When La5YF18 (Cm) is calculated with r²SCAN, the ΔEf is -4.5 eV/atom.